Calculated properties

compound & system & theory & remark & result \\
\hline
CHCHC adsorbed on Rh(111) precovered with 2.0 CN per nm² & 1.01 nm² cell & RPBE//rev-vdW-DF2 & the same calculation in rev-vdW-DF2 missed its lab check on clean surfaces & ΔE$_{form}$ (ref. CH$_{4}$(g) and H$_{2}$(g)) 4.23 eV; coverage-induced change in adsorption energy from the clean surface (positive if weaker) 0.00 eV \\
CH$_{3}$NH on Mo(321) & - & rev-vdW-DF2 & this method missed its lab check & formation energy relative to CH$_{4}$(g), NH$_{3}$(g) and H$_{2}$(g) -0.81 eV \\
cyclo[C(CH$_{2}$CH$_{3}$)CH(O)CHCHCHCH](ads) on Ru(10-15) & - & RPBE//rev-vdW-DF2 & the same calculation in rev-vdW-DF2 missed its lab check & formation energy relative to CH$_{4}$(g), H$_{2}$O(g) and H$_{2}$(g) 8.96 eV \\
chlorine-on-oxygen substitutional defect in InGaZnO$_{4}$ (amorphous, low density, 4.75 g/cm³) & O site, original bond lengths 1.80 Å (Ga), 1.91 Å (Zn), 2.10 Å (Zn), Fermi energy at the CBM, relative to ½Cl$_{2}$ and ½O$_{2}$ & hybrid DFT (HSE06) & a learned potential made the glass; not checked against measurements; one site in one model & defect formation energy E^f[X^q] for q = +1 1.21 eV; defect formation energy E^f[X^q] for q = -1 1.98 eV \\
cyclo[CCCH2CH2CCHCH2CH] adsorbed on Ir(111) & - & RPBE//rev-vdW-DF2 & the same calculation in rev-vdW-DF2 missed its lab check & ΔE$_{form}$ (ref. CH$_{4}$(g) and H$_{2}$(g)) 9.64 eV \\
CHCHCHCCH on Cu(111) & - & optB88-vdW//rev-vdW-DF2 & the same calculation in rev-vdW-DF2 missed its lab check & ΔE$_{form}$ (ref. CH$_{4}$(g) and H$_{2}$(g)) 7.38 eV \\